crystal, symmetry, theory, result
Ag₃Zn₃In, P6₃/m, r2SCAN meta-GGA, Vzz(In) -1.93 ×10²¹ V/m²; indium electric field gradient (EFG) asymmetry parameter 0.00; In quadrupolar coupling constant CQ (absolute value) 36.1 MHz; highest In NQR frequency 6.02 MHz
Y8RuPd2, C2/m, r2SCAN meta-GGA, Vzz(Ru) -4.78 ×10²¹ V/m²; ruthenium electric field gradient (EFG) asymmetry parameter 0.28; Ru quadrupolar coupling constant CQ (absolute value) 53.1 MHz; highest Ru NQR frequency 15.7 MHz; Vzz(Pd) -8.40 ×10²¹ V/m²; palladium electric field gradient (EFG) asymmetry parameter 0.32
La₈Ge₃Se₄S, R-3m, r2SCAN+rVV10, Vzz(Ge) 0.81 ×10²¹ V/m²; germanium electric field gradient (EFG) asymmetry parameter 0.98; Ge quadrupolar coupling constant CQ (absolute value) 3.84 MHz; highest Ge NQR frequency 0.587 MHz; Vzz(S) 0.89 ×10²¹ V/m²; sulfur electric field gradient (EFG) asymmetry parameter 0.00
Y2Ti2O5S2, I4/mmm, r2SCAN meta-GGA, Vzz(S) 0.65 ×10²¹ V/m²; sulfur electric field gradient (EFG) asymmetry parameter 0.00; S quadrupolar coupling constant CQ (absolute value) 1.09 MHz; highest S NQR frequency 0.546 MHz
Sc8As3Se4S, R-3m, r2SCAN meta-GGA, Vzz(As) -0.42 ×10²¹ V/m²; arsenic electric field gradient (EFG) asymmetry parameter 0.14; As quadrupolar coupling constant CQ (absolute value) 3.19 MHz; highest As NQR frequency 1.60 MHz; Vzz(S) 0.40 ×10²¹ V/m²; sulfur electric field gradient (EFG) asymmetry parameter 0.00
Na₂SrUS₄, I-4m2, r2SCAN meta-GGA, Vzz(Sr) 1.23 ×10²¹ V/m²; strontium electric field gradient (EFG) asymmetry parameter 0.09; Sr quadrupolar coupling constant CQ (absolute value) 9.10 MHz; highest Sr NQR frequency 1.52 MHz
filled skutterudite CaRu₄P₁₂, -, r2SCAN meta-GGA, Vzz(Ca) 0.00 ×10²¹ V/m²; Vzz(Ru) 9.71 ×10²¹ V/m²; ruthenium electric field gradient (EFG) asymmetry parameter 0.00; Ru quadrupolar coupling constant CQ (absolute value) 108 MHz; highest Ru NQR frequency 32.4 MHz; Vzz(P) -4.86 ×10²¹ V/m²
KMnCl2F, P4/mmm, r2SCAN+U, Vzz(K) 0.22 ×10²¹ V/m²; potassium electric field gradient (EFG) asymmetry parameter 0.00; K quadrupolar coupling constant CQ (absolute value) 0.325 MHz; highest K NQR frequency 0.163 MHz; Vzz(Mn) -6.27 ×10²¹ V/m²; manganese electric field gradient (EFG) asymmetry parameter 0.00